Simulation summary

formula	space group	case	theory	result
diamond-cubic Ge	Fd-3m	B on Ge's site next to Si on Ge's site	r²SCAN	binding energy (B_Ge^{-} + Si_Ge^{0} ⇌ (B_Ge-Si_Ge)^{-}, positive = bound) 0.03 eV
scandium iridium silicide (ScIr3Si7)	R-3c	(0001) face, terminated by half a layer of Sc, with 3 Si beneath	r²SCAN	isotropic surface stress f (tensile positive) 0.5 N/m